Simulation summary

When Sr2ZrPbO6 (P4/mmm) is calculated with TPSS, the calculated E$_{g}$ is 2.32 eV.
When InAlNSb (P$\bar{4}$m2) is calculated with TPSS, the calculated E$_{g}$ is 0.00 eV.
We ran GLLB-SC on TiO$_{2}$ (Fd$\bar{3}$m) and found that its calculated E$_{g}$ is 5.62 eV. Measurements on TiO2 (phase not stated) find a band gap of 3.3 eV.
When CuAl$_{3}$ (P4/mmm) is calculated with rSCAN, the calculated E$_{g}$ is 0.00 eV.
We ran GW (G₀W₀@PBEsol) on HfGeO$_{4}$ (Cmmm) and found that its calculated E$_{g}$ is 3.19 eV.
When Al$_{5}$PAs$_{2}$Sb$_{2}$ (Cm) (+2.4% axial strain along [001] at fixed cross-section) is calculated with PBE+D3(BJ), the calculated E$_{g}$ is 0.98 eV.
We ran DFT (PBEsol) on NbWTe4 (#187) (+1% biaxial strain in the (0001) plane) and found that its calculated E$_{g}$ is 0.00 eV.
We ran DFT (PBE) on KScO$_{2}$ (R$\bar{3}$m) (biaxially strained by +1.6% in the (0001) plane, cell otherwise fixed) and found that its calculated E$_{g}$ is 3.62 eV.
When LiNaClBr (R3m) (biaxial ε$_{∥}$ = +1.5%, (0001) plane) is calculated with DFT (PBE), the calculated E$_{g}$ is 4.49 eV.
When SnZnSe$_{2}$ (P$\bar{6}$m2) is calculated with HSEsol, the calculated E$_{g}$ is 0.60 eV.
We ran HSE06@PBE on KLiNb$_{2}$Se$_{4}$ (P$\bar{3}$m1) (+3% strain applied along the [11$\bar{2}$0] axis) and found that its calculated E$_{g}$ is 0.99 eV.
When GeSi13 (R3m) (-2% uniaxial strain along [1-100]) is calculated with DFT (PBEsol), the calculated E$_{g}$ is 0.19 eV.